Formula & Theory & Work of separation per unit area [J/m²] & Smallest cross-interface atomic separation [Å] & Interface dipole Δ [eV] \\
\hline
Pnma SrHfO3(010) on P-4m2 AlInAs2(001) [zincblende (100)] & r²SCAN+rVV10 & 1.24 & 2.12 & -0.453 \\